{"formula": "ScGe2SbTe5", "sg": "P3m1, No. 156", "case": "bismuth on the germanium site (site 2 of 2), 1 in 8", "xc": "rev-vdW-DF2", "substitution energy E_sub [eV]": 0.51}
{"formula": "K2TaNbO6", "sg": "C2", "case": "N substituting for O (site 1 of 5), 1 in 18", "xc": "PBE0@PBE", "remark": "doubtful: the cells may differ in a second way, such as a distortion that only some of them made, so their differences needn't come from the stated change", "theoretical maximum gap around the Fermi energy [eV]": 2.600, "theoretical occupied-unoccupied gap [eV]": 2.600, "experiment": "undoped KTa0.5Nb0.5O3 (alloy): band gap 3.6 eV"}
{"formula": "C54 titanium disilicide", "case": "(001)-oriented surface, 6.4 Å film", "xc": "revPBE", "work function [eV]": 3.67, "experiment": "TiSi2 (Fddd): work function 3.95 eV"}
{"formula": "niobium digermanide", "sg": "P3212, No. 153", "xc": "GGA-PBEsol", "density of states within about 0.4 eV of the Fermi energy [states/eV per atom]": 0.354}
{"formula": "α-germanium monosulfide", "case": "2D slab, 1 layer", "xc": "rev-vdW-DF2", "cleavage energy Ecl [J/m2]": 0.50}
{"formula": "ordered Ga0.5Al0.5Sb", "sg": "Cm, No. 8", "xc": "PET-OMat-S (machine-learned potential)", "B0 [GPa]": 47}
{"formula": "PdTeSe", "sg": "P3m1, No. 156", "case": "sulfur on the tellurium site, 1 in 9", "xc": "GGA-PBEsol", "density of states within about 0.4 eV of the Fermi energy [states/eV per atom]": 0.410}
{"formula": "BeCo", "sg": "Pm-3m", "case": "(110) surface, 3.6 Å film", "xc": "GGA-PBEsol", "density of states within about 0.2 eV of the Fermi energy [states/eV per atom]": 1.262, "spin polarization around the Fermi energy [%]": -67.86, "maximum local spin moment [Bohr magnetons]": 1.060}
{"formula": "phosphorus", "sg": "Cmce, No. 64", "case": "substitutional sulfur dopant, 1 in 24", "xc": "PBE+D3(BJ)", "substitution energy E_sub [eV]": 0.67}
{"formula": "tungsten telluride", "case": "iodine on the tellurium site in a sheet, under +2% of biaxial strain in its plane, 4.17% I", "xc": "GGA-PBEsol", "thickness between the outermost atoms [angstrom]": 3.573, "doped-site bond distance d_avg, averaged over the 3 nearest neighbours [angstrom]": 2.746, "ΔA_atom/A_atom [%]": 0.000}
{"formula": "Sb2Se3", "sg": "Pnma", "xc": "r2SCAN+D4", "theoretical direct gap Eg,dir [eV]": 1.016, "experiment": "smallest direct gap 1.17 eV (orthorhombic, 298 K)"}
{"formula": "AuPd6Fe", "sg": "P4/mmm, No. 123", "case": "zinc on the gold site, 1 in 4", "xc": "PET-OMat-S (machine-learned potential)", "substitution energy E_sub [eV]": -0.95}
{"formula": "MoSSe", "sg": "P-6m2", "case": "neutral Se-on-Mo antisite (next to 6 Se), 24-atom cell", "xc": "PBE+D3(BJ)", "mean outward NN displacement Δr around the defect [angstrom]": 0.187, "maximum host-atom displacement [angstrom]": 0.461}
{"formula": "V2TaMoO8", "sg": "Cm, No. 8", "xc": "HSE", "maximum local spin moment [Bohr magnetons]": 1.485}
{"formula": "ordered GaSe0.5S0.5", "case": "neutral vacancy on the selenium sublattice in a sheet, 36-atom cell", "xc": "GGA-PBE", "remark": "doubtful", "ionization potential [eV]": 5.52}
{"formula": "ordered W0.5Mo0.5Ru3", "sg": "P-6m2, No. 187", "xc": "rev-vdW-DF2", "density of states within about 0.4 eV of the Fermi energy [states/eV per atom]": 0.957}